Li5Ni7O12(112) surface (P1, No. 1); r2SCAN; adsorption energy of intact H2 (r²SCAN): -0.11 eV
wolframite-type InVO4 (P2/c), (010) surface; r2SCAN; adsorption energy of intact H2 (r²SCAN): -0.07 eV
Sc2Co2Al (Immm), (001) surface; r2SCAN; adsorption energy of intact H2 (r²SCAN): -0.15 eV
Sc6S5 (C2/m), (10-1) surface; r2SCAN; adsorption energy of intact H2 (r²SCAN): -0.18 eV
Ca3Ni2O7(100) surface (Cmc2_1, No. 36); r2SCAN; adsorption energy of intact H2 (r²SCAN): -0.09 eV
BaMg6Zn2(112) surface (P4/mmm, No. 123); r2SCAN; adsorption energy of intact H2 (r²SCAN): -0.06 eV
Zr4BN2 (Cmcm), (023) surface; r2SCAN; adsorption energy of intact H2 (r²SCAN): -0.31 eV
Lu2Mn12P7 (P-6), (10-10) surface; r2SCAN; adsorption energy of intact H2 (r²SCAN): -0.29 eV